Calculated properties

r²SCAN run on InAs (F-43m) with Sn on 3.12% of the In sites (5.6×10²⁰ cm⁻³), periodic array of neutral dopants, at the undoped r2SCAN+rVV10 lattice, site symmetry -43m (remark: not checked against measurements) finished: mean nearest-neighbour distance of tin = 2.649 Å, Sn off-center displacement = 0.00 Å, avg. NN bond length of the replaced host atom (undoped) = 2.634 Å